Computed values

According to HSE12, a (110) slab of Cu₂HgGeS₂Se₂ (space group No. 42) (5.6 Å film) has a theoretical E_g^dir of 2.297 eV.
At the r2SCAN level, a (010) slab of MnFe₂Co₃ (space group No. 65) (12.0 Å film) shows an electron work function of 4.56 eV.
At the PBEsol level, MgB2C2 (space group Pnnm) shows a theoretical E_g^dir of 1.698 eV.
At the HSE06 level, ordered Sn₀.₂₅Si₀.₇₅O₂ (space group No. 115) shows a volume of 19.3 A^3/atom.
According to r2SCAN, the (010) surface of Zr2VN3 (space group Immm) (6.7 Å film) has a theoretical E_g of 0.00 eV.
At the MACE-MPA-0 (machine-learned potential) level, the (11-20) surface of TaSnSe2 (space group P-6m2) (5.1 Å film) shows a surface energy of 0.73 J m⁻².
According to PBEsol, Bi substituting for Ti in Ca4TiN4 (space group P-1) (1 in 4) has a ΔE_sub of 6.31 eV.
According to vdW-DF-C09, a neutral Al-on-Ga antisite (Al_{Ga}) (site 1 of 2) in ordered In₀.₁₂₅Ga₀.₃₇₅Al₀.₅As (space group No. 5) (32-atom cell, from the pure elements) (remark: doubtful: it includes the strain energy of another functional's geometry) has an E_f of -0.35 eV.